Calculated properties

Compound & System & Method & Wiberg bond order (WBO) of the germanium–silicon bond to the leaving group & IAO charge on the central Ge atom [e] & IAO charge on the leaving Si [e] \\
\hline
second transition state in the aqueous cleavage of the Ge-Si bond of Ge(OSiH3)2(SiH3)-SiH3 (a cluster model of SiGe under its native oxide) by HF & 3 further explicit waters, etchant at 1 mol/L, associative path; at this point: Ge-Si breaks and H transfer & ωB97M-V/SMD//B3LYP-D4 & 0.17 & 1.30 & -0.20 \\
first intermediate in the aqueous cleavage of the Ge-Si bond of Ge(OSiH3)3-SiH3 (a cluster model of SiGe under its native oxide) by OH⁻ & 3 further explicit waters, etchant at 1 mol/L, associative path; at this point: adduct & ωB97M-V/SMD//B3LYP-D4 & 0.90 & 1.29 & 0.39 \\